Calculated properties

| Compound | Space group | Case | Theory | Remark | Result |
|---|---|---|---|---|---|
| ZnTa2O6 | P42/mnm | holes | r2SCAN+SOC | - | Seebeck coefficient at 900 K (doping 1e+18 per cm³) 774 μV/K; Seebeck coefficient at 900 K (doping 1e+19 per cm³) 575 μV/K; Seebeck coefficient at 900 K (doping 1e+20 per cm³) 379 μV/K; Seebeck coefficient at 900 K (doping 1e+21 per cm³) 200 μV/K |
| HgAsP | R3m | - | r2SCAN+rVV10 | - | rms displacement along one axis at 0 K (Hg) 0.059 Å; rms displacement along one axis at 0 K (As) 0.046 Å; rms displacement along one axis at 0 K (P) 0.054 Å |
| 3R-molybdenum sulfoselenide | R3m | electron carriers | HSE06+SOC | - | highest power factor over relaxation time (300 K) 33 ×10¹⁰ W/(m K² s); highest power factor over relaxation time (600 K) 75 ×10¹⁰ W/(m K² s); highest power factor over relaxation time (900 K) 110 ×10¹⁰ W/(m K² s) |
| AlVO4 | P-1 | - | r2SCAN | - | isochoric specific heat at 298 K 0.713 J/(g K) |
| LiZnSb | F-43m | at 300 K | r2SCAN | - | cubic forces at classical thermal displacements percent of harmonic 27; four phonon percent of heat carrying phonons scattering 14; tunnelling percent of conductivity 1 |
| InSbS4 | P2/m | electron carriers | r2SCAN+SOC | The undoped crystal's own electrons and holes change the coefficient by 10 μV/K or more up to 10¹⁸ per cm³ at 600 K and up to 10¹⁹ at 900 K, and the second set's often at heavier doping and lower temperature too. Those values hang on the gap, and on giving electrons and holes the same relaxation time. r2SCAN usually makes a gap too narrow. HSE06 gives these bands a gap of 1.13 eV | Seebeck coefficient at 600 K (doping 1e+18 per cm³) -476 μV/K; Seebeck coefficient at 600 K (doping 1e+19 per cm³) -370 μV/K; Seebeck coefficient at 600 K (doping 1e+20 per cm³) -182 μV/K; Seebeck coefficient at 600 K (doping 1e+21 per cm³) -65 μV/K |
| CuGaF6 | R-3 | at 300 K | r2SCAN | - | frequency below which heat is carried in 100 nm grains (50%) 97 cm-1; frequency below which heat is carried in 100 nm grains (90%) 214 cm-1 |
| KLiSi2O5 | P21 | electron carriers | r2SCAN+SOC | - | Seebeck coefficient at 600 K (doping 1e+18 per cm³) -496 μV/K; Seebeck coefficient at 600 K (doping 1e+19 per cm³) -301 μV/K; Seebeck coefficient at 600 K (doping 1e+20 per cm³) -126 μV/K |
| tantalum diarsenide (TaAs2) | C2/m | - | HSE06+SOC | - | undoped conductivity over relaxation time (third, 300 K) 4.2 ×10¹⁸ per Ω m s; undoped conductivity over relaxation time (third, 600 K) 9.1 ×10¹⁸ per Ω m s; undoped conductivity over relaxation time (third, 900 K) 15 ×10¹⁸ per Ω m s |
| BaHgS2 | Pmc21 | - | r2SCAN+SOC | - | undoped conductivity over relaxation time (900 K) 0.00090 ×10¹⁸ per Ω m s |
| TlCrF4 | C2/c | - | r2SCAN+U | - | rms displacement along one axis at 298 K (Tl) 0.176 Å; rms displacement along one axis at 298 K (Cr) 0.082 Å; rms displacement along one axis at 298 K (F) 0.126 Å |
| Bi2TeO6 | Cmce | electron carriers | r2SCAN+SOC | - | Seebeck coefficient at 300 K (doping 1e+18 per cm³) -393 μV/K; Seebeck coefficient at 300 K (doping 1e+19 per cm³) -204 μV/K; Seebeck coefficient at 300 K (doping 1e+20 per cm³) -65 μV/K; Seebeck coefficient at 300 K (doping 1e+21 per cm³) -29 μV/K |